Computed values

Crystal	Symmetry	System	Theory	E_vac − E_CBM [eV]
Te2O3F2	P-1	sheet, 1 layer	TASK	2.70